Computed values

the hexagonal SrCuSb(112̄0) surface (#194) (4.5 Å film) was studied in r2SCAN meta-GGA, where its conduction band minimum below the vacuum level equals 2.6 eV.

Within PW91, the orthorhombic In₂BAs₃(100) surface (#44) (7.8 Å film) is found to have a conduction band minimum below the vacuum level of 4.0 eV.

A free-standing 2D crystal of monoclinic SnGeBi₄Te₈ (#12) (2 layers) was studied in PBE0@PBE, where its conduction band minimum below the vacuum level equals 3.9 eV.

Within rev-vdW-DF2, the tetragonal CuScSe₂(110) surface (#122) (4.0 Å film) is found to have a conduction band minimum below the vacuum level of 3.9 eV.

the orthorhombic YScInN₃(010) surface (#44) (9.5 Å film) was studied in r2SCAN meta-GGA, where its conduction band minimum below the vacuum level equals 2.3 eV.

Within r2SCAN meta-GGA, the monoclinic BaSnS₂(010) surface (#14) (18.7 Å film) is found to have a conduction band minimum below the vacuum level of 1.8 eV.

Within DFT-LDA, the (11-20) surface of Mg2STe (P3m1) (6.4 Å film) is found to have a conduction band minimum below the vacuum level of 3.1 eV.

Within DFT (PBEsol), the rutile-type silica(001) surface (6.7 Å film) is found to have a conduction band minimum below the vacuum level of 4.5 eV. When SiO2 (amorphous) is measured, the electron affinity is 0.9 eV (298 K).